DFT results

r²SCAN predicts that CsBaAs [P4/nmm] has an electron band mass of 0.28 mₑ.
TASK gives Pb3Zn2SeSTe3 [Cm, monoclinic] (remark: doubtful) an electron band mass of 0.29 mₑ.
r²SCAN predicts that Ba2SeH2 [I4/mmm, tetragonal] has an electron band mass of 0.50 mₑ.
LDA predicts that CaBiBO4 [C2/m] has an electron band mass of 0.67 mₑ.
PBEsol+D3(BJ) predicts that ordered In0.5Al0.5S0.5Se0.5 [Pm, monoclinic] has an electron band mass of 0.21 mₑ.
r²SCAN gives Al6BP7 [R3m, rhombohedral] an electron band mass of 0.21 mₑ.
r²SCAN predicts that In2TiO5 [Cmcm] has an electron band mass of 0.61 mₑ.
LAK gives Al3PAs2 [P6_3mc, hexagonal] an electron band mass of 0.35 mₑ.